SrAu4As4 (I4/m)
functional: SOGGA
remark: doubtful: it includes the strain energy of another functional's geometry
formation energy per atom: -0.22 eV/atom

C4H8N3O4As (P1), at 0.5 GPa
functional: HSE06+D3(BJ)
remark: doubtful
conduction-band effective mass: 4.19 m₀

tetragonal SrZrO₃ (I4/mcm, No. 140), at 12 GPa
functional: DFT (LDA)
remark: doubtful
hole effective mass (harmonic mean over directions): 0.804 m₀

Sc4SnSe3 (Cmmm), -1.5% biaxial strain in the (010) plane
functional: hybrid DFT (HSE06)
electronic density of states near the Fermi level (within about 0.2 eV): 0.300 states/eV per atom
elastic strain energy: 6.448 meV per atom
average of the two in-plane principal stresses (tension taken as positive): -3.376 GPa

Mg₂Pt₃Si (R-3m, No. 166)
functional: hybrid DFT (HSE06)
remark: doubtful: it includes the strain energy of another functional's geometry
formation energy per atom: -0.97 eV/atom

Ba₂UAg₂S₅ (C2/m, No. 12)
functional: DFT (r2SCAN)
computed band gap: 0.59 eV

ordered SrNiSn₀.₅Si₁.₅ (Cm, No. 8), -0.75% uniaxial strain along [100]
functional: DFT (r2SCAN)
d_max from Sr to its first coordination shell: 3.651 Å
average Poisson strain: 0.170 %

Ac₂SeTeH₂ (P-3m1, No. 164)
functional: DFT (r2SCAN)
shear modulus (VRH average): 42.11 GPa
VRH-averaged elastic modulus E: 103.2 GPa
elastic stiffness constant C11: 121.1 GPa
elastic stiffness constant C12: 34.45 GPa
elastic stiffness constant C13: 37.26 GPa